Calculated properties

At the LAK on r²SCAN geometries level, an O atom (bonded to 2 In, 1 Ga and 1 Zn; 2.61 Å from the defect) at an O vacancy holding one H (charge -1; as H on metal; the missing O was bonded to 2 In and 2 Zn; nearest metals In at 1.7 Å, Zn at 1.8 Å, In at 2.1 Å, Zn at 2.3 Å and Ga at 3.4 Å) in low-density amorphous structure of InGaZnO<sub>4</sub> at 5.24 grams per cubic centimetre (remark: such values missed their lab check; a learned potential made the glass; it may ionize in a larger cell; metals trap two of the electrons, and in HSE06 such forms are almost never as stable as charge +1) shows a ¹⁷O quadrupole coupling constant (C_Q) of -3.07 MHz. According to LAK on r²SCAN geometries, an O atom (bonded to 2 In and 1 Ga; 2.78 Å from the defect) at interstitial H (charge +1; as a hydroxyl; nearest metals In at 2.4 Å, Ga at 2.6 Å, In at 2.7 Å, In at 2.9 Å and Ga at 3.2 Å) in amorphous In-Ga-O with In:Ga = 3:1 (remark: such values missed their lab check; a learned potential made the glass) has a ¹⁷O quadrupole coupling constant (C_Q) of 4.64 MHz. According to LAK on r²SCAN geometries, an O atom (neighbours Zn at 1.82 Å (which has 3 O), Zn at 2.00 Å (4 O), Zn at 2.06 Å (4 O), Zn at 2.16 Å (4 O); 2.46 Å from the defect) at an O vacancy (charge +2; the missing O was bonded to 4 Zn; nearest metals Zn at 2.1 Å, Zn at 2.3 Å, Zn at 2.3 Å, Zn at 2.4 Å and Zn at 2.9 Å) in amorphous Ga-Zn-O with Ga:Zn = 1:5 (remark: such values missed their lab check; a learned potential made the glass) has a ¹⁷O quadrupole coupling constant (C_Q) of -1.54 MHz and an EFG tensor asymmetry of 0.67. At the DFT-r2SCAN level, an O atom (bonded to 4 Zn; 3.90 Å from the defect) at interstitial H (charge -1; as H on metal; nearest metals Zn at 1.7 Å, Zn at 1.7 Å, In at 2.8 Å, Ga at 3.0 Å and Zn at 3.4 Å) in amorphous In-Ga-Zn oxide (In:Ga:Zn = 1:1:4) (remark: such values missed their lab check; a learned potential made the glass; usually not the lowest form at this charge; the sign means little, as η is near 1) shows a ¹⁷O quadrupole coupling constant (C_Q) of 3.45 MHz and an EFG tensor asymmetry of 0.93. At the DFT-r2SCAN level, an O atom (bonded to 1 In and 2 Ga; 3.79 Å from the defect) at an O vacancy holding one H (charge -1; as H on metal; the missing O was bonded to 2 In and 1 Zn; nearest metals In at 1.7 Å, In at 2.1 Å, Zn at 2.1 Å, In at 3.4 Å and In at 3.5 Å) in amorphous In-Ga-Zn-O (In:Ga:Zn = 4:2:3) (remark: such values missed their lab check; a learned potential made the glass; metals trap two of the electrons, and in HSE06 such forms are almost never as stable as charge +1) shows a ¹⁷O quadrupole coupling constant (C_Q) of 3.82 MHz and an EFG tensor asymmetry of 0.67. According to HSE06 on r²SCAN geometries, an O atom (bonded to 1 In, 1 Ga and 2 Zn; 2.86 Å from the defect) at an O vacancy (charge 0; the missing O was bonded to 1 In, 1 Ga and 2 Zn; nearest metals Ga at 1.8 Å, Zn at 1.9 Å, Zn at 2.4 Å, In at 2.5 Å and In at 3.4 Å) in amorphous In-Ga-Zn-O (In:Ga:Zn = 3:1:2) (remark: such values missed their lab check; a learned potential made the glass) has a ¹⁷O quadrupole coupling constant (C_Q) of -3.05 MHz. At the LAK on r²SCAN geometries level, an O atom (bonded to 1 In, 1 Ga and 1 Zn; 2.60 Å from the defect) at an O vacancy holding two H (charge 0; as two H on metals; the missing O was bonded to 1 In, 2 Ga and 1 Zn; nearest metals Zn at 1.9 Å, Ga at 2.0 Å, In at 2.2 Å, Ga at 3.0 Å and Ga at 3.2 Å) in amorphous In-Ga-Zn oxide (In:Ga:Zn = 1:2:1) (remark: such values missed their lab check; a learned potential made the glass; includes a lasting rearrangement of the glass) shows a ¹⁷O quadrupole coupling constant (C_Q) of 4.59 MHz. At the DFT-r2SCAN level, an O atom (of a hydroxyl; neighbours Zn at 2.04 Å (which has 4 O), In at 2.17 Å (5 O), In at 2.25 Å (6 O); H at 1.006 Å; 1.01 Å from the defect) at interstitial H (charge -1; as a hydroxyl; nearest metals Zn at 2.7 Å, In at 2.8 Å, In at 2.8 Å, In at 2.8 Å and Zn at 2.9 Å) in amorphous In-Ga-Zn-O (In:Ga:Zn = 5:1:3) (remark: such values missed their lab check; a learned potential made the glass; it may ionize in a larger cell; metals trap two of the electrons, and in HSE06 such forms are almost never as stable as charge +1; includes a lasting rearrangement of the glass) shows a ¹⁷O quadrupole coupling constant (C_Q) of -4.39 MHz and an EFG tensor asymmetry of 0.53.